21R-SiC, Ga_{Si} (site 1 of 7), 4.76% Ga doping
functional: DFT-PBEsol
lattice parameter along the a axis: 3.089 Å
c-axis length: 53.09 Å
average distance from the impurity site to the 4 nearest atoms: 1.999 Å
relative change in volume per atom: 0.894 %

tetragonal MgCaF4 (P4/mmm, no. 123)
functional: DFT-r2SCAN
lattice parameter along the a axis: 3.650 Å
c-axis length: 5.256 Å